First-principles data

Calculations on MoCo₃Pt₄ [No. 139] with PBEsol yield a R at 589 nm of 70.11 %, a RI at 589 nm of 3.476, an optical extinction coefficient at a wavelength of 589 nm of 5.146, a RI at 193 nm of 1.195 and an optical extinction coefficient at a wavelength of 193 nm of 1.921. With r2SCAN, we obtain for Ba₄Mg₄AsP₃O₂ [No. 38] (under biaxial strain of -4.5% in the (010) plane) a direction-averaged in-plane stress σ_ip (positive for tension) of -7.468 GPa. With vdW-DF-C09, we obtain for TaPt₂S₃Se₃ [No. 8] a density of states within about 0.2 eV of the Fermi energy of 0.508 states/eV per atom. With PBEsol, we obtain for FeNiSi [No. 194] a C13 of 101.5 GPa, a C33 of 397.3 GPa, a C44 of 59.43 GPa, a max. atomic spin moment m_s of 1.577 μ_B, a ν_VRH of 0.362 and a longitudinal acoustic velocity (polycrystalline average) of 6.290 km s⁻¹. With SevenNet-0 (machine-learned potential), we obtain for Al₂Ga₃N₃As₂ [No. 5] (under biaxial strain of -3% in the (001) plane) a total energy per atom referenced to zero strain of 9.394 meV/atom and a direction-averaged in-plane stress σ_ip (positive for tension) of -3.297 GPa. With PET-OMat-S (machine-learned potential), we obtain for V₄Co₅P₅ [No. 82] a softest optical mode frequency at q = 0 (negative if unstable) of 154.2 cm-1. Calculations on Ag6AlIn3 [Cm] with PBEsol yield an atomic volume of 18 Å³/atom. With r2SCAN, we obtain for calcium iridate [No. 182] (under 2 GPa) a density of states within about 0.2 eV of the Fermi energy of 0.536 states/eV per atom. Calculations on UPt₄B [No. 191] ((11-20) in-plane biaxial strain of +1.5%, no out-of-plane cell relaxation) with HISS (remark: doubtful: the cells may be in different spin or electronic states, so their differences needn't come from the stated change) yield a density of states within about 0.4 eV of the Fermi energy of 0.280 states/eV per atom, a near-E_F spin polarization of 3.59 % and a max. atomic spin moment m_s of 2.053 μ_B. Calculations on Cu₂CdSiS₄ [No. 121] with HSE06 yield an E_f of -0.6 eV per atom. With r2SCAN, we obtain for PbMg₅Se₄Te₂ [No. 156] a harmonic average of the effective mass of holes over crystal directions of 0.554 m_0. Calculations on MgZnMo₂O₈ [No. 3] (under +2.25% shear between [010] and [001]) with PBEsol yield a total energy per atom referenced to zero strain of 0.915 meV/atom and a shear stress τ of 1.223 GPa. Calculations on WMo₂Se₆ [No. 187] with SevenNet-l3i5 (machine-learned potential) (remark: doubtful: it includes the strain energy of another functional's geometry) yield an E_f of -0.6 eV per atom. Calculations on MgHCl [No. 194] (under biaxial strain of +1.5% in the (11-20) plane) with r2SCAN yield an atomic volume of 20 Å³/atom. With rMS-RPBEl, we obtain for MgSc₄Ir₂ [No. 166] an atomic volume of 20 Å³/atom. Calculations on SrGeP₂O₈ [No. 12] (under biaxial strain of -1.2% in the (001) plane) with HSE06 yield a strong-absorption edge at α = 10 × 10⁴ cm⁻¹ of 7.805 eV, a R at 589 nm of 5.899 %, a RI at 589 nm of 1.642, an optical extinction coefficient at a wavelength of 589 nm of 0.000, a RI at 193 nm of 1.796 and an optical extinction coefficient at a wavelength of 193 nm of 0.000.